Simulation summary

We ran DFT (PBEsol) on monoclinic Y₃LuAs₂SbBi in Pm and found that its enthalpy of formation is -1.3 eV/atom.
We ran r2SCAN+rVV10 on the (110) surface plane of Nb$_8$In in I4/mmm, No. 139 (13.9 Å thick layer) and found that its electron work function is 4.6 eV.
When Sr3Bi2 in R-3c is calculated with r2SCAN meta-GGA, the cell volume per atom is 46 Å³/atom.
When the (001) surface plane of A15 Fe (11.6 Å thick layer) is calculated with HSE06 hybrid DFT, the net spin moment is 3.0 μB/atom.
We ran BEEF-vdW on a (11-20) film of YAu2In (about 9 Å thick (on the ordered crystal's own axes)) and found that its electron work function is 4.3 eV.
When Au$_{Ge}$ in rutile GeO$_2$ (substitution level 1/8) is calculated with r2SCAN meta-GGA (remark: doubtful), the ΔE$_{sub}$ is 7.0 eV.
We ran HSE06 hybrid DFT on a (010) film of Fe5Ni (about 15 Å thick ({110} on the underlying cubic axes), with Ru for the outermost Fe) (remark: doubtful: the result may owe much to the strain of another method's geometry) and found that its net spin moment is 2.1 μB/atom.
When V$_{C}^{0}$ in a sheet of CoC$_4$N$_2$H$_4$Cl$_2$ (26 atoms per supercell) is calculated with HSE06 hybrid DFT, the total spin magnetic moment of the cell is 6 Bohr magnetons and the maximum atom-resolved spin moment is 2.712 Bohr magnetons.
When the (10$\bar{1}$0) surface plane of Sc$_3$Ru$_2$NiSn$_3$ in P$\bar{6}$2m, No. 189 (19.2 Å thick layer) is calculated with HSE06 hybrid DFT, the theoretical electronic band gap is 0.0 eV.
When I$_{Te}$ (site 3 of 6) in a sheet of SnSb$_3$Te$_6$ (substitution level 1/12) is calculated with HSE06 hybrid DFT (remark: doubtful), the density of states N(E) averaged over approximately E$_F$ ± 0.4 eV is 0.292 states/eV per atom.
When La$_{i}^{0}$ in La$_2$Ir in P$\bar{3}$m1, No. 164 (27-atom cell, La-rich growth conditions) is calculated with SevenNet-0 (machine-learned potential), the formation energy is 0.2 eV.
When Ga$_{P}^{0}$ (next to 2 B) in InGaBP$_3$ in Imm2, No. 44 (30 atoms per supercell) is calculated with r2SCAN meta-GGA, the greatest distance moved by any host atom is 0.291 Å.
When Hf substituting for Zr (site 2 of 2) in Zr4TiN5 in R-3m (8.33% Hf) is calculated with vdW-DF, the density of states N(E) averaged over approximately E$_F$ ± 0.4 eV is 0.362 states/eV per atom.
When TiNb4Mo5 in P4/mmm is calculated with r2SCAN+SOC (remark: doubtful: it includes the strain energy of another functional's geometry), the enthalpy of formation is -0.1 eV/atom.
We ran HISS on a (001) slab of YMnGe (around 14 Å in thickness, indices relative to the ordered structure's axes, outermost Y exchanged for Mg) and found that its net spin moment is 1.3 μB/atom.
We ran rMS-RPBEl on Ge$_{Tl}$ in Pd$_3$TlH in Pm$\bar{3}$m, No. 221 (substitution level 1/7) (remark: doubtful: the average over energy may be far from the value at the Fermi level itself, and can even change the other way) and found that its density of states N(E) averaged over approximately E$_F$ ± 0.4 eV is 0.142 states/eV per atom.
We ran DFT (PBEsol) on Ba3SrNi2H8 in Amm2 and found that its electron effective mass m* is 0.62 mₑ.
When Ti$_{Ni}$ in CdI2-type NiO$_2$ (substitution level 1/9) is calculated with rev-vdW-DF2, the theoretical largest eigenvalue gap in the neighborhood of the Fermi level is 0.583 eV and the theoretical E$_{gap}$ (HOMO-LUMO) is 0.583 eV.
We ran PET-OMat-S (machine-learned potential) on the (11-20) surface of Ni3CuAl3 in R3m (4.0 Å film) and found that its γ$_{surf}$ is 1.5 J m⁻².
When V$_2$CrRh$_5$ in Amm2, No. 38 is calculated with r2SCAN meta-GGA (remark: not the ground state), the density of states N(E) averaged over approximately E$_F$ ± 0.4 eV is 0.764 states/eV per atom, the spin polarisation of the electronic states near the Fermi level is -5.23 %, the Voigt–Reuss–Hill shear modulus is 114.4 GPa, the Hill-averaged Young's modulus is 296.9 GPa, the formation energy referenced to the Amm2 phases of Cr$_3$Rh$_5$ and V$_3$Rh$_5$ is -60.48 meV per atom and the isotropic Poisson ratio (VRH) is 0.298.
We ran vdW-DF3-opt2 on Zn$_{i}^{0}$ in ZnNi$_2$Se$_4$ in I4$_1$/amd, No. 141 (28 atoms per supercell) (remark: doubtful: a label or description may not fit the structure that was computed) and found that its density of states N(E) averaged over approximately E$_F$ ± 0.4 eV is 0.619 states/eV per atom.
We ran PET-OMat-S (machine-learned potential) on the (010) surface plane of Pt$_7$Cu$_5$ in C2/m, No. 12 (12.1 Å thick layer) and found that its γ$_{surf}$ is 1.9 J m⁻².
When a vanadium substitutional on Ti in TiMn$_3$Ir$_2$Al$_2$ in P$\bar{4}$m2, No. 115 (substitution level 1/4) is calculated with r2SCAN meta-GGA (remark: doubtful), the density of states N(E) averaged over approximately E$_F$ ± 0.4 eV is 0.683 states/eV per atom, the spin polarisation of the electronic states near the Fermi level is -45.16 %, the total spin magnetic moment of the cell is 36.88 Bohr magnetons and the maximum atom-resolved spin moment is 3.453 Bohr magnetons.
When Cd$_{Bi}$ in RhPdBi$_4$ in P4/mmm, No. 123 (substitution level 1/16) is calculated with BEEF-vdW (remark: doubtful: it includes the strain energy of another functional's geometry), the ΔE$_{sub}$ is 0.3 eV.